Simulation summary

Q: What does HSE06-D3(BJ)//r2SCAN+rVV10 give for the reaction PH* → P* + H* (decomposition of an adsorbed fragment; the group's H moves to a surface Ge atom that is bonded to its site) bridging neighbouring atoms of two dimers in one row (Ge and Ge) on Ge(001) 2×1 surface without co-adsorbates (cell cross-section 2.56 nm² parallel to the surface) (remark: r2SCAN+rVV10 missed its lab check on barriers; other bonds change too; the forward barrier counts from a state in which a bond has already changed; the surface rearranged as it relaxed)?
A: The activation barrier (from the start of the path) is 1.51 eV and the reverse barrier is 0.79 eV.

Q: What does r2SCAN+rVV10 give for a 6-atom Zn cluster on Ag(111) (lowest heaped or upright form)?
A: The shortest Zn-Zn distance within the cluster is 2.49 Å, the shortest distance to a surface Ag atom is 2.57 Å, the net Bader charge on the cluster is 0.66 e, the net Hirshfeld spin moment on the cluster is 0.0 μB and the adhesion energy against the free cluster frozen in this shape (positive if bound) is 6.57 eV.

Task: estimate the r2SCAN result for an O atom (bonded to 2 Ga and 1 Zn; 3.39 Å from the defect) at an O vacancy holding one H (charge +1; as H on metal; the missing O was bonded to 3 Ga and 1 Zn; nearest metals Ga at 1.7 Å, Ga at 2.1 Å, Ga at 2.3 Å, Zn at 2.8 Å and Ga at 3.5 Å) in amorphous Ga-Zn oxide (Ga:Zn = 5:1) (remark: such values missed their lab check; a learned potential made the glass).
Answer: quadrupole coupling C_Q of ¹⁷O 5.66 MHz and field-gradient asymmetry η 0.49

Q: What does r2SCAN on r2SCAN+rVV10 geometries give for the reaction Ge-Ge + HCl → Ge-Cl + H-Ge of one molecule with one Ge-Ge bond in GeSe (amorphous) (at a representative 2.5 Å bond whose attacked Ge binds 3 Se and 1 Ge and whose leaving Ge binds 4 Ge at 82°, 107° and 112° to the bond) (remark: the same calculation in r2SCAN+rVV10 missed its lab check on reaction energies; a learned potential made the glass)?
A: The reaction energy (from the free gas and the empty glass, negative if favourable) is 0.38 eV.